| formula | case | theory | remark | mean I-Ge ICOHP (added I bonded to 1 Ge) [eV] | mean I-Ge bond order ICOBI (added I bonded to 1 Ge) |
|---|---|---|---|---|---|
| Si0.5Ge0.5(100)-(2×1), initially with one H on each dimer atom, in which 4.9 H per nm² have been swapped for I | 1.23 nm² slab cell | r²SCAN+rVV10 | from a provisional projection; one random arrangement of the alloy | -5.04 | 0.94 |
| mixed H/I-terminated Ge(111), made from the one-H-per-top-Ge-atom surface by replacing 2.4 H per nm² with I | 1.25 nm² slab cell | r²SCAN+rVV10 | from a provisional projection | -4.77 | 0.91 |